{"formula": "LaBaNaBr₆", "sg": "P3, trigonal", "case": "biaxial ε_∥ = +0.5%, (0001) plane", "xc": "DFT (PBEsol)", "remark": "doubtful", "electron effective mass m* [mₑ]": 7.58}
{"formula": "YGa₂ScN₄", "sg": "Pmm2, orthorhombic", "xc": "DFT (r2SCAN)", "electron effective mass m* [mₑ]": 0.26}
{"formula": "C₁₈H₄F₄N₄S₄", "sg": "P1̄, triclinic", "case": "under 2 GPa", "xc": "r2SCAN+SOC", "remark": "doubtful", "electron effective mass m* [mₑ]": 0.88}
{"formula": "Ga₂HgCu₂S₅", "sg": "Cm, monoclinic", "xc": "DFT (r2SCAN)", "electron effective mass m* [mₑ]": 0.12}